amorphous InGaZnO4 of low density (5.24 g/cm³), Zn atom (neighbours O at 1.94, 1.98 and 2.16 Å; H at 1.60 Å; nearest metal Zn at 2.86 Å; 1.6 Å from the defect) at an O vacancy with one H 2.8 Å away (charge -1; as H on metal; the missing O was bonded to 2 Ga and 2 Zn; the metals nearest to the vacant site are Ga at 1.5 Å, Ga at 1.6 Å, Zn at 2.5 Å, Zn at 2.8 Å and Ga at 3.6 Å) by DFT (r2SCAN) (remark: such values missed their lab check; a learned potential made the glass; metals trap two of the electrons, and in HSE06 such forms are almost never as stable as charge +1) → C_Q (e²qQ/h) of ⁶⁷Zn 27.0 MHz, EFG tensor asymmetry 0.73
Co(0001) clean surface, reaction SiH2* → SiH* + H* (further dissociation; following SiH4 → SiH3* + H* and then SiH3* → SiH2* + H*; the grafted Si is bonded to three Co of the surface), in-plane supercell area 0.84 nm² by r²SCAN+rVV10 (remark: not checked against measurements) → reaction energy ΔE -0.20 eV
monoclinic HfO₂ (P2₁/c, no. 14), F_{O}-Ti_{Hf} pair, charge +1, on the O site with 3 Hf at 2.04 to 2.14 Å, atom: Hf with 6 O at 2.03 to 2.21 Å and 1 F at 2.18 Å, 2.2 Å from the defect by r²SCAN ΔSCF (remark: such values missed their lab check, which had only other elements; the frozen core may make Hf's shifts 10 to 20% too large) → ΔBE(Hf 4f) vs. defect-free bulk 0.51 eV, initial-state contribution to the Hf 4f core-level shift relative to the perfect crystal 0.48 eV, final-state relaxation contribution to the Hf 4f BE shift from the perfect-lattice value 0.03 eV
regular Si-Si bond near the SiO₂/strained-Si₀.₇₅Ge₀.₂₅(001) interface (lattice-matched in plane to Si), 1.5 Å into the Si0.75Ge0.25 from interface 1, total charge 0, reaction: Si-Si + H2 → Si-H + H-Si by DFT (r2SCAN) (remark: one path at one site in one model; not checked against measurements) → forward activation energy 1.05 eV, activation energy for the reverse reaction, Ea,r 1.46 eV, EFS − EIS -0.41 eV
clean Ta(110) surface, Al atom (in C5H12AlO; bonded to O and 2 C, and to 2 Ta of the surface) of reacted AlMe2(OiPr) (split into C5H12AlO (on Ta) and H (on Ta)), coverage = 0.81/nm2 by r²SCAN+rVV10 (remark: other products may be lower) → Al-O bond distance 1.90 Å, distance from Al to its nearest bonded C neighbour 1.96 Å, longest Al-C bond distance 2.23 Å, shortest Al–Ta bond length to the surface 2.64 Å, distance from Al to the farthest surface Ta atom bonded to it 3.10 Å, vertical distance above the highest heavy atom of the adsorbate-free surface 2.3 Å
reaction CH₂CHCH* → CHCHCH* + H* on Ni-terminated δ-Ni₂Si(100) (axes b < a < c) precovered with 15.3 Si per nm², slab cell with a surface area of 1.05 nm² by harmonic transition-state theory on r²SCAN+rVV10//rev-vdW-DF2 (remark: the same calculation in rev-vdW-DF2 missed its lab check on clean surfaces' barriers; the surface itself rearranges) → decadic logarithm of the forward rate coefficient in s⁻¹ at 200 °C -2.9, decadic logarithm of the forward rate coefficient in s⁻¹ at 300 °C 0.1, decadic logarithm of the forward rate coefficient in s⁻¹ at 400 °C 2.2
amorphous Ga-Zn oxide (Ga:Zn = 2:1), O atom (of a hydroxyl; neighbours Zn at 2.03 Å (which has 4 O), Ga at 2.09 Å (5 O), Zn at 2.09 Å (4 O); H at 0.973 Å; 0.97 Å from the defect) at interstitial H (charge +1; as a hydroxyl; nearest metals Ga at 2.3 Å, Zn at 2.5 Å, Zn at 2.5 Å, Ga at 2.9 Å and Ga at 3.1 Å) by HSE06 ΔSCF on r²SCAN geometries (remark: a learned potential made the glass; without the cell's charged background, about 0.2 eV higher per unit of positive charge) → ΔBE(O 1s) relative to the O mean in the defect-free film 1.87 eV
vitreous La₂Si₂O₇, reaction La-O + H2 → La-H + H-O of one molecule with one La-O bond, single site chosen for a low-energy TS and product: bond length 2.36 Å, La under attack bound to 7 O, departing O bound to 3 La with angles of 109° and 110° to that bond by r²SCAN+rVV10 (remark: barely checked against measurements; a learned potential made the glass; probably about 0.2 eV too low, to judge by coupled cluster on molecules; the search is unsure in glasses with a metal; the attacked bond doesn't fully break) → saddle-point energy (isolated molecule + pristine glass taken as zero) 0.34 eV
isolated Co adatom at a close-packed step edge of Ag(100) by RPBE (remark: the same calculation in r2SCAN+rVV10 missed its lab check on metal adatoms) → E_ads(step foot) relative to the gas-phase atom (negative = exothermic) -2.378 eV
wurtzite InN (P63mc), interstitial Pt by r²SCAN with HSE06 band edges (remark: an unsure finite-size correction; a lower state may be missing; this method missed its lab check on levels) → ZPL position for hole capture by a center of charge +1 0.38 eV
a-Ga-Zn-O (cation ratio Ga:Zn = 1:2), Ga atom (bonded to 4 O; 3.34 Å from the defect) at interstitial H (charge +1; as a hydroxyl; nearest metals Zn at 2.4 Å, Zn at 2.5 Å, Zn at 2.6 Å, Zn at 3.2 Å and Zn at 3.2 Å) by HSE06 on r²SCAN geometries (remark: such values missed their lab check; a learned potential made the glass) → ⁷¹Ga quadrupole coupling C_Q (eQV_zz/h) 20.2 MHz
adsorbed Al(CH₃) layer on ZrAl₃(110) (D0₂₃ structure, Al-terminated), slab cell with a surface area of 1.47 nm² by rev-vdW-DF2 (remark: lies above a mixture of thinner and denser layers in rev-vdW-DF2) → Φ(θ = 2.7 nm⁻²) 4.25 eV, Bader net charge per adsorbed species (mean) at 2.7/nm² -0.02 e
Si-I, Sn_{Si}-Cuᵢ pair, charge 0, spin 1/2, about C2v symmetry, nucleus: Cu with 9 Si at 2.44 to 2.79 Å and 1 Sn at 2.77 Å, part of the defect and with the most spin by r²SCAN on HSE06 geometries (remark: probably depends on the cell's size) → Voronoi spin population of the atom 0.102 electrons
WSi₂ (I4/mmm, no. 139), interstitial Nb diffusion by DFT (r2SCAN) → μ(Nb) at the transition state 0 Bohr magnetons, saddle-point relaxation volume 31.8 Å3, nearest niobium-silicon distance at the transition state 2.26 Å, nearest niobium-tungsten distance at the transition state 2.52 Å
Si₀.₅Ge₀.₅(100)-2×1 with one H saturating the dangling bond of each dimer atom, etch step (*Si)Ge(OH)3 + H2O(g) + H2O(g) → *SiH + Ge(OH)4(g) + H2O(g) (H2O breaking the last Ge-Si back bond, with a second H2O as the proton's relay; once the site has reacted with 2 H2O), initial d(Ge-O) = 1.78, 1.79, 1.80 Å and d(Ge-Si) = 2.40 Å at the reacting Ge, 2.40 Å bond broken, cell area 1.22 nm² by HSE06-D3(BJ)//r²SCAN+rVV10 (remark: not checked against measurements; may include the relief of strain in an etched pit; one random arrangement of the alloy) → energy of the separated products relative to the separated reactants 0.18 eV, relative energy of the adsorbed product state (separated reactants = 0) -0.79 eV, energy cost of releasing both volatile products from the surface into the gas phase 0.97 eV
gas-phase dissociative ionization e⁻ + CrCp(OH) → CrCp + OH⁺ + 2 e⁻ by PBE0-D3(BJ)//ωB97X-D3(BJ) (remark: not checked against measurements) → thermochemical threshold at 0 K 17.33 eV
reaction NiCp(NO)* → Ni(Cp)* + NO* on Si-terminated NiSi2(111) precovered with 7.8 Cl per nm², slab cell with a surface area of 1.15 nm² by optB88-vdW//rev-vdW-DF2 (remark: the same calculation in rev-vdW-DF2 missed its lab check on clean surfaces' barriers; an adsorbed state may be short-lived; the surface itself rearranges; the layer rearranges into a higher form than its reference, and a lower one may exist; only an estimate, as no saddle converged) → activation energy from the adsorbed reactant 0.84 eV
W on Ga's site with added F near the interface of amorphous HfO2 on amorphous InGaZnO4, 1.4 Å into the amorphous InGaZnO4 from interface 1 by hybrid DFT (HSE06) (remark: one site in one model; one charge is only metastable; the glass itself may hold the carrier; includes a wider rearrangement of the stack; not checked against measurements) → (+2/+1) charge transition level above the a-InGaZnO₄ VBM 3.19 eV
gaseous V(SMe)4⁺, singlet, cation of: tetrakis(methanethiolato)vanadium by ωB97X-D3(BJ) → Hirshfeld atomic charge of V 0.23 e, least positive Hirshfeld charge on one methanethiolato ligand 0.15 e, most positive Hirshfeld charge on one methanethiolato ligand 0.23 e
alpha-GaN, Al_{Ga}-Li_{Ga} pair, charge -1, spin 1/2, about C1 symmetry, nucleus: Ga with 4 N at 1.93 to 1.96 Å, 1.94 Å from the atom with the most spin, the higher in isotropic coupling's size of 2 such by DD-PBE0 on HSE06 geometries → nuclear quadrupole coupling constant (NQCC) of gallium-69 15.3 MHz, Voronoi spin population of the atom -0.005 electrons
ferroelectric LiTaO₃, Pb_{Ta} defect by DD-RSH-CAM (remark: this method missed its lab check) → highest stable charge state 3 e, minimum stable charge state -3 e
bare monoclinic ZrO₂(1̄11), reaction GaMe3 → GaMe2* + Me* (dissociative adsorption), A_cell = 1.33 nm² by r²SCAN+rVV10 (remark: charges from the smooth valence density) → Bader charge summed over the atoms from the gas phase, adsorbed products 0.11 e
2H-MoS₂ (P63/mmc) with a substitutional Se_S density of 7.7×10²⁰ cm⁻³ (2.08% of the S sublattice), neutral dopants periodically arranged in the layered bulk, cell fixed to the undoped r2SCAN+rVV10 one, spin-orbit interaction omitted by LAK on r²SCAN+rVV10 geometries (remark: not checked against measurements) → energy shift of the top of the valence band on doping, with the cores of the host atoms lined up -0.001 eV, unfolded weight at the valence band edge Ev 100 %, Se character at the top of the valence band 0.5 %, doping-induced conduction band edge shift (aligned at the host cores) -0.009 eV, CBM spectral weight 99 %, projection of the CBM state onto Se 1.0 %
beta-Si3N4 (P63/m), C on N's site next to interstitial H, on the N site with 3 Si neighbours at a mean 1.74 Å, net spin 1 μB at charge -1 and 0 μB at charge -2, in a metastable form at charge -1 by DD-r²SCAN (remark: one charge is never the lowest (negative U); the pair isn't bound at some charges; one vibration describes it poorly; such barriers missed their lab check, and real ones can be far lower) → classical electron capture barrier at charge -1 from the configuration coordinate diagram 0.04 eV
hydroxylated anatase TiO2(001), with 4.7 terminal OH per nm², reaction OH* + phenol → OPh* + H2O (surface group's replacement), 1.28 nm² cell by r²SCAN+rVV10 (remark: not checked against measurements) → E_ads of the unreacted molecule (negative = bound) -0.90 eV, overall reaction energy, from separated reactants to separated products -0.24 eV, energy change from separated reactants to products still adsorbed on the surface -0.63 eV, energy required to desorb the gaseous product 0.39 eV
β-Ga₂O₃ (C2/m, no. 12), Be_{Ga}-Ge_{Ga} pair, most stable geometry for each charge state by DD-r²SCAN (remark: not checked against measurements) → (+/0) level relative to the valence band maximum 1.65 eV, shift per unit pressure of the (+1/0) defect level measured from the valence band edge, ET − EV -7 meV/GPa, pressure coefficient of the energy separation from the (+1/0) level up to the CBM 52 meV/GPa
single He atom inserted into amorphous Ti₃₇Al₂₇C₃₆, in one cell, at the highest saddle of the easiest endless path, with nearby atoms Ti 1.80, Al 2.16, Al 2.36 Å away by DFT (r2SCAN) (remark: a learned potential made the glass; no mode is imaginary here, as the unstable one also moves the host) → ν_min of the three He modes (host fixed) 303 cm^-1, vibrational wavenumber of He in the frozen host (intermediate of three modes) 443 cm^-1, helium vibrational wavenumber in the fixed host (highest of three modes) 772 cm^-1
dissociation of adsorbed CH₃OH to adsorbed CH₃ and OH on the Ir(111) surface with CH₂CHCH₂ preadsorbed at a coverage of 2.9 nm⁻², slab cell with a surface area of 1.03 nm² by optB88-vdW//rev-vdW-DF2 (remark: the same calculation in rev-vdW-DF2 missed its lab check on clean surfaces' barriers; the program warned about an electronic state; a lower path, on which other bonds change too, may exist; it binds differently on the clean surface) → coverage-induced shift of the transition-state energy from its clean-surface value, both relative to the gas phase 0.02 eV
Si2H6 adsorbed on Si-terminated C54-TiSi2(111) precovered with 5.9 I per nm², 1.36 nm² cell by r²SCAN+rVV10//rev-vdW-DF2 (remark: the same calculation in rev-vdW-DF2 missed its lab check on clean surfaces; an adsorbed state may be short-lived; the layer has a lower arrangement that the search missed; it binds differently on the clean surface) → ΔΔE_ads vs. clean surface (positive = weaker binding) 0.28 eV
C2/m β-Ga₂O₃ with 1.67% Ti substitution on the Ga sublattice (6.3×10²⁰ dopants/cm³), charge-neutral periodic doping, site bonded to 6 oxygen atoms, cell fixed to the undoped r2SCAN lattice, no spin-orbit interaction by DFT (r2SCAN) (remark: not checked against measurements; dopant states pin the Fermi level, so the carrier count is an estimate) → mean energy of the second-lowest majority-spin Ti d level in the conduction band relative to the VBM 4.42 eV, bottom of the second-lowest Ti d level in the conduction band in the majority-spin channel, referenced to the valence band maximum 4.28 eV, upper band edge of the 2nd-lowest Ti d level (majority spin) in the CB above the VB edge 4.54 eV, occupied fraction of the second-lowest majority-spin Ti d-like level in the CB 0.0 %, Ti projection of the second-lowest majority-spin Ti d-like band in the CB 77 %
solid Ce(C13H32N3Si2)(hmds)2 (C13H32N3Si2 has SMILES CC(C)N=C([N-]C(C)C)N([Si](C)(C)C)[Si](C)(C)C), molecular crystal, space group P21/c, 4 formula units per primitive cell by r²SCAN-D4//rev-vdW-DF2 (remark: the same calculation in rev-vdW-DF2 missed its lab check on differences between like compounds) → sublimation energy at 0 K without ZPE 140.9 kJ mol⁻¹, enthalpy of sublimation at 298 K, estimated as the static sublimation energy minus 2RT 135.9 kJ mol⁻¹, D4 vdW part of the vibrationless sublimation energy 114.6 kJ mol⁻¹
a-InGaZnO (In:Ga:Zn = 2:1:3), O atom (neighbours In at 2.13 Å (which has 5 O), In at 2.16 Å (5 O), In at 2.23 Å (6 O), In at 2.27 Å (6 O); 2.84 Å from the defect) at an O vacancy (charge 0; the missing O was bonded to 1 In, 1 Ga and 1 Zn; nearest metals Ga at 1.7 Å, Zn at 1.7 Å, In at 2.2 Å, In at 3.0 Å and Zn at 3.3 Å) by LAK with a full core hole on r²SCAN geometries (remark: such values missed their lab check; a learned potential made the glass) → change in oxygen K-edge X-ray absorption onset energy from that of the same atom without the defect -0.32 eV, shift of the intensity-weighted mean energy of the O K-edge absorption vs. the same atom with the defect absent -0.20 eV